[rev-vdW-DF2] reaction Ti(C6H6)2* → Ti(cyclo[CCHCHCHCHCH])(C6H6)* + H* on Si-terminated TiSi(210) (axes b < c < a) (remark: this method puts whole depositions too far uphill): reaction energy (each species adsorbed separately) = -0.67 eV
[a collision-limit estimate on r2SCAN-D4//PBE0-D3(BJ)] gas-phase reaction GaMe2(dmp) → GaMe2 + dmp, dmp: 3-dimethylaminopropyl (remark: not checked against measurements): log10 of an upper bound on the high-pressure rate constant in s⁻¹ (200 °C) = -17.2, log10 of an upper bound on the high-pressure rate constant in s⁻¹ (300 °C) = -10.6, log10 of an upper bound on the high-pressure rate constant in s⁻¹ (400 °C) = -5.9
[r2SCAN + spin-orbit coupling + Boltzmann transport with a constant relaxation time] La5Pb3As (P63/mcm), r2SCAN structure (remark: the same calculation in r2SCAN missed its lab check on Hall coefficients for a constant mean free path; its Fermi surface is small, so slight doping could change this greatly; the mean Hall coefficient's sign depends on the scattering that is assumed): ordinary weak-field Hall coefficient at 295 K (negative if electron-like) (field along a) = -45.7 ×10⁻¹⁰ m³/C, ordinary weak-field Hall coefficient at 295 K (negative if electron-like) (field along c) = -591 ×10⁻¹⁰ m³/C, ordinary weak-field Hall coefficient at 295 K (negative if electron-like) (averaged over directions) = -228 ×10⁻¹⁰ m³/C
[ωB97X-D3(BJ)] gaseous WCl5(NHMe2)⁺, singlet, cation of: pentachloro(dimethylamine)tungsten: largest Cl-W-N angle = 175 degrees
[r2SCAN+rVV10] initially bare Si0.5Ge0.5(100), with buckled dimers (p(2×2)), after adsorbing 6.5 HF per nm², 1.23 nm² cell (remark: a rebuilt layer, which a real surface needn't reach; from a provisional projection; one random arrangement of the alloy): mean ICOHP of the intact back bonds to Ge, Si before the modification (surface Si bonded to 1 H of the added atoms) = -5.36 eV, mean ICOHP of the intact back bonds to Ge, Si after the modification (surface Si bonded to 1 H of the added atoms) = -5.61 eV
[B2GP-PLYP-D3(BJ)//ωB97X-D3(BJ)] electron-impact ion-pair formation from gas-phase CH2FCH2F giving CH2FCHF⁺ and H⁻, parent molecule: 1,2-difluoroethane (remark: not checked against measurements): thermochemical threshold energy at 0 K = 12.12 eV
[hybrid DFT (HSE06)] monoclinic hafnium oxide (P21/c), defect pair of a Nb atom occupying a Hf lattice site and a vacant O site, on the O site with 3 Hf neighbours at a mean 2.08 Å, net spin 1 μB at charge +2 and 0 μB at charge +1 (remark: a lower electronic state was found; the host also self-traps holes; such values missed their lab check): emission width at 0 K (hole capture at charge +1) = 0.47 eV
[hybrid DFT (HSE06)] L12 ScIr3 (Pm-3m) (remark: not checked against measurements): product ρλ of resistivity and mean free path (constant mean free path) = 7.24 ×10⁻¹⁶ Ω m²
[DFT (r2SCAN)] C substituting for Si at the Σ3 (112)[1-10] symmetric tilt grain boundary in fluorite CoSi2, most stable site, one solute atom per 1.04 nm²: shortest C-Co distance from the solute = 1.88 Å, shortest C-Si distance from the solute = 2.30 Å, Bader charge of the C solute = -0.95 e, Voronoi volume of the C solute = 10.0 Å³
[rev-vdW-DF2 on r2SCAN+rVV10 geometries] single Na atom on unsupported 1H-phase MoTe2 monolayer with one Mo atom removed (remark: not checked against measurements; assumes that the spin changes freely): barrier to pass through the sheet from where it lands = 1.30 eV
[transition-state theory on HSE06-D3(BJ)//r2SCAN+rVV10] m-ZrO2(-111) hydroxylated with 4.5 bridging OH nm⁻², reaction O-H* + RuCpEt(CO)2 → O-Ru(C5H5)(CO)2* + C2H6 (RuCpEt(CO)2 = dicarbonyl(cyclopentadienyl)(ethyl)ruthenium), 1.33 nm² cell, gas at 10 Pa (remark: r2SCAN+rVV10 missed its lab check on sticking probabilities; the saddle may be that of another motion; with estimated vibrations): log10 of the net rate per site in s⁻¹, ignoring competing reactions (150 °C) = -10.5, log10 of the net rate per site in s⁻¹, ignoring competing reactions (250 °C) = -8.7, log10 of the net rate per site in s⁻¹, ignoring competing reactions (350 °C) = -7.4, log10 of the net rate per site in s⁻¹, ignoring competing reactions (450 °C) = -6.4
[PBE0-D3(BJ)//ωB97X-D3(BJ)] gas-phase ion-pair formation e⁻ + GaCl2(Me-amd) → GaCl(Me-amd)⁺ + Cl⁻ + e⁻, Me-amd: N,N'-dimethylacetamidinato (remark: not checked against measurements): thermochemical threshold energy at 0 K = 6.99 eV
[r2SCAN+rVV10] clean NiAl(110), C atom (bonded to O and S, and to 2 Ni of the surface) of intact adsorbed COS, coverage 1.08 per nm² (remark: at best metastable, as a reacted form is lower): bond length C-O = 1.30 Å, bond length C-S = 1.78 Å, shortest bond length C-Ni (to the surface) = 1.89 Å, longest bond length C-Ni (to the surface) = 2.30 Å, height above the adsorbate-free surface's top heavy atom = 1.3 Å
[r2SCAN+rVV10] Al0.75Sc0.25N (wurtzite), O content 6.25% of anion sites, compensating cation vacancies 2.08% of cation sites, (0001) film at -3% biaxial strain, one quasi-random Al35Sc12N45O3 cell: mean Born effective charge of Al (perpendicular to c) = 2.59 e, mean Born effective charge of Al (along c) = 2.68 e, mean Born effective charge of Sc (perpendicular to c) = 3.05 e, mean Born effective charge of Sc (along c) = 3.19 e, mean Born effective charge of N (perpendicular to c) = -2.69 e, mean Born effective charge of N (along c) = -2.75 e
[r2SCAN with HSE06 band edges] aluminum nitride, Mo interstitial (remark: a lower state may be missing; an unsure finite-size correction; such peaks were too low in GaN): emission peak if radiative (hole capture at charge +1) = 1.83 eV
[DFT (r2SCAN)] tantalum (Im-3m), in shear on (112) along [-1-11], other stresses relaxed (remark: not checked against measurements; in r2SCAN an instability sets in before the peak): engineering shear strain at the peak stress = 19.1 %
[rev-vdW-DF2] clean Mo(110) surface, band of the rock of CH3 bonded to C (mixed with the twist of CH2 bonded to C and S; the higher in wavenumber of 2 such; one mode per cell) at the reacting site after the step EtSH → SEt* + H* (EtSH dissociates at a bond to H), 1.1 nm² cell (remark: such values missed their lab check in r2SCAN+rVV10; the product may have lower forms): harmonic wavenumber = 1208 cm-1
[PBE0-D3(BJ)] gas-phase reaction RuCp2 → RuCp + Cp (remark: not checked against measurements): bond dissociation enthalpy at 298 K = 578.4 kJ/mol, reaction entropy at 298 K and 1 bar = 242 J/(mol K)
[ωB97X-D3(BJ)] gas-phase ligand exchange Cu(Me-amd) + Si2H6 → CuH + CH3NC(CH3)N(CH3)SiH2SiH3, Me-amd: N,N'-dimethylacetamidinate: Cu-H distance (new bond in the first product) = 1.49 Å, Cu-H Mayer bond order (new bond in the first product) = 1.02, Hirshfeld charge on the Cu in the first product = 0.20 e, Si-N distance (new bond in the second product) = 1.77 Å, Si-N Mayer bond order (new bond in the second product) = 1.12, Hirshfeld charge on the Si at the reaction site in the second product = 0.25 e
[r2SCAN-D4//PBE0-D3(BJ)] gas-phase reaction SiH3(CF3) → SiH3 + CF3: bond dissociation enthalpy at 298 K = 323.9 kJ/mol
[harmonic transition-state theory on optB88-vdW//rev-vdW-DF2] dissociation of adsorbed SiI2 into SiI* and I* on Si-terminated Mo3Si(110) (remark: the same calculation in rev-vdW-DF2 missed its lab check on barriers; no saddle, and the path may rise further): log10 of the forward rate constant in s⁻¹ (200 °C) = 12.0, log10 of the forward rate constant in s⁻¹ (300 °C) = 12.1, log10 of the forward rate constant in s⁻¹ (400 °C) = 12.1, log10 of the backward rate constant in s⁻¹ (300 °C, per site at unit coverages) = 12.7, log10 of the reaction probability per collision from the gas (300 °C) = 0.0
[LAK on r2SCAN geometries] amorphous InGaZnO4 (cooled at 3 K/ps), O atom (bonded to 2 In and 1 Ga; 3.07 Å from the defect) at interstitial H (charge -1; as H on metal; nearest metals In at 1.7 Å, Zn at 2.5 Å, Ga at 2.7 Å, Ga at 2.7 Å and Ga at 3.6 Å) (remark: such values missed their lab check; a learned potential made the glass; usually not the lowest form at this charge; includes a lasting rearrangement of the glass): quadrupole coupling C_Q of ¹⁷O = 4.45 MHz
[ωB97M-V//ωB97X-D3(BJ)] the gas-phase dissociative electron attachment e⁻ + SbCl2(NMe2) → SbCl2 + NMe2⁻ (remark: not checked against measurements): thermochemical threshold energy at 0 K = 1.90 eV
[B3LYP-D4/C-PCM] Ge-H bond oxidation by H2O2 in water (SiGe cluster model GeH(SiH3)(OH)-H), 3 further explicit waters, etchant at 1 mol/L, one-step oxidation (remark: this method missed its lab check; B3LYP-D4 and ωB97M-V disagree, so the saddle may be misplaced; ωB97M-V's barriers for Ge and SiGe are far above those from measured etch rates): Gibbs energy rise at 25 °C (between the two points that set ωB97M-V's barrier) = 114.3 kJ/mol
[HSE06 on r2SCAN+rVV10 geometries] layered hexagonal (held flat) AlN with Ca on 8.33% of the cation sites and Hf on 8.33% of the cation sites, stress-free, one quasi-random Al40Ca4Hf4N48 cell (remark: not checked against measurements): energy relative to the wurtzite phase = 188.7 meV per formula unit
[r2SCAN+rVV10 on r2SCAN geometries] Si (Fd-3m), cleavage through a sheet of In on Si sites in the (111) plane, 1.95 In per nm² or 1 per 4 primitive cells of the plane, neutral cell, cut between atomic planes 2.36 Å apart (remark: not checked against measurements): change in the rigid work of separation per In atom (from the pure crystal's) = -0.54 eV, peak traction (in rigid separation, estimated at r2SCAN's peak opening) = 21.3 GPa, relative change in the peak traction (from the pure crystal's, estimated at r2SCAN's peak opening) = -6.3 %
[DFT (r2SCAN)] amorphous InGaZnO_x (In/Ga/Zn molar ratio 1/3/6), Zn atom (bonded to 4 O; 3.78 Å from the defect) at interstitial H (charge +1; as a hydroxyl; nearest metals Ga at 2.4 Å, Zn at 2.4 Å, Zn at 2.6 Å, Ga at 3.2 Å and Zn at 3.4 Å) (remark: not checked against measurements; a learned potential made the glass; without the cell's charged background, about 0.2 eV higher per unit of positive charge; with the core hole its sign may differ): initial-state Zn 1s binding-energy shift (relative to its element's mean in the defect-free film) = -0.02 eV, initial-state Zn 1s binding-energy shift (relative to the same atom without the defect) = 0.15 eV
[DFT (r2SCAN)] an O vacancy in amorphous Ga2O3, mean over sites (remark: a learned potential made the glass; not checked against measurements; the RPA puts such levels lower in energy): transition level below conduction band (+2/0) = 0.33 eV, transition level below conduction band (+2/0, after any downhill hop at each charge) = 0.12 eV, transition level below conduction band (+2/0, with both charges kept at one site) = 0.50 eV
[PBE0-D3(BJ)//ωB97X-D3(BJ)] gas-phase ion-pair formation e⁻ + GeEt3 → GeEt2⁻ + C2H5⁺ + e⁻ (remark: not checked against measurements): thermochemical threshold energy at 0 K = 9.45 eV
[scalar-relativistic r2SCAN] isolated system of one neutral phosphorus atom and one neutral gold atom, lowest electronic state found, the interaction energy over the bare nuclei's repulsion (remark: not checked against measurements): screening function (1.2 Å apart) = 0.00348, screening function (1.3 Å apart) = 0.00230, screening function (1.4 Å apart) = 0.00146, screening function (1.5 Å apart) = 0.000866, screening function (1.6 Å apart) = 0.000439, screening function (1.8 Å apart) = -6.94e-05
[DFT (PBEsol)] wurtzite AlN with 25% Sc on the cation sublattice, (0001) film at -1% biaxial strain, one quasi-random Al36Sc12N48 cell, uniform polarization reversal through the layered hexagonal structure (remark: the same calculation in r2SCAN+rVV10 missed its lab check; real films switch at far lower fields): intrinsic coercive field from the path's steepest slope (forward) = 28.2 MV/cm, intrinsic coercive field from the path's steepest slope (backward) = 28.0 MV/cm
[harmonic transition-state theory on RPBE//rev-vdW-DF2] reaction Al(dmap)I2* → AlI2* + dmap* on Al-terminated θ-CuAl2(001), dmap: 1-dimethylamino-2-propoxide (remark: DFT didn't follow the whole path): log10 of the forward rate constant in s⁻¹ (200 °C) = 2.0, log10 of the forward rate constant in s⁻¹ (300 °C) = 4.0, log10 of the forward rate constant in s⁻¹ (400 °C) = 5.4, log10 of the backward rate constant in s⁻¹ (300 °C, per site at unit coverages) = 4.7, log10 of the reaction probability per collision from the gas (300 °C) = -9.4